DFT results

Calculations on a (10-10)-oriented BRu surface (space group P63/mmc, hexagonal) (film thickness 9.8 Å) with r2SCAN yield a nearest-neighbor distance averaged over all atoms of 2.125 Å, a film thickness measured between the outermost atomic centers of 8.540 Å and a minimum interatomic distance of 2.081 Å.
Calculations on a neutral Zn vacancy (site 3 of 3) in Ir6Zn5Ge (space group Cmmm) (36-atom cell, from the pure elements) with PBEsol yield a formation enthalpy of 2.61 eV.
Calculations on the (010) surface of MnFeB2 (space group Amm2) (4.3 Å film) with PBEsol+DMFT yield a maximum long-time d-shell magnetic moment in the paramagnetic phase of 3.275 μB and a maximum instantaneous local moment of a d shell of 3.495 μB.
Calculations on the (101) surface of Nb4AlB (space group P4/mcc) (7.7 Å film) with HSE06 yield an electronic density of states near the Fermi level (within about 0.2 eV) of 0.494 states/eV per atom.